Computed values

We ran r2SCAN meta-GGA on the (120) surface of GaAl3N4 (Pmn21) and found that its E_surf is 2.32 J m⁻².
We ran RPBE on Sc4V6C9 (Cm) (compare: mixture) and found that its RPBE equilibrium volume is 10.88 A^3/atom and its ΔEf (RPBE) is -0.422 eV atom⁻¹.
We ran r2SCAN meta-GGA on a neutral vacancy on the N sublattice (V_N) in beta-trisilicon tetranitride and found that its change in net magnetic moment per vacancy is 1 μ_B.
When cesium monouranate (Cs2UO4) (Pbam) is calculated with r2SCAN+rVV10, the ρ_calc is 6.46 g/cm3, the energy relative to competing phases is 67 meV atom⁻¹ and the cohesion energy is 5.53 eV atom⁻¹. Measurements on Cs2UO4 (I4/mmm) find a density of 6.57 g/cm³ (ceramic, 298 K, theoretical density from X-ray lattice parameters, hot-pressed sample, powder XRD).
We ran HSE06 hybrid DFT on RbReO4 (I41/a) and found that its computed lowest direct bandgap is 5.78 eV.
When Na2Sr7O8 (R-3m) is calculated with HSE06 hybrid DFT, the computed bandgap energy is 4.91 eV.
We ran HSE06 hybrid DFT on Cs2NaGdHF5 (Amm2) and found that its computed bandgap energy is 4.97 eV.
When a (0001)-oriented surface of BiScCrO7 (P-3) is calculated with r2SCAN+rVV10, the ionisation energy I at the semilocal level is 9.13 eV and the semilocal EA is 7.86 eV.